Computed values

[MACE-MPA-0 (machine-learned potential)] CdIn2SiO6 [P-6m2, No. 187]: volume = 13.4 Å³ per atom
[PBEsol] Hf2ZrTiO8 [P2, No. 3], -2% biaxial strain in the (001) plane: theoretical band gap = 3.28 eV